With PBEsol on HSE06 geometries, we obtain for C on O's site in MgO [Fm-3m] (charge -1, spin 1/2, about D3d symmetry, nucleus: Mg with 5 O at 2.10 to 2.17 Å and 1 C at 2.11 Å, 2.11 Å from the atom with the most spin, mean of 6 alike) a ²⁵Mg nuclear quadrupole coupling constant of -10.5 MHz and a N↑ − N↓ in the atom's Voronoi cell of 0.027 electrons.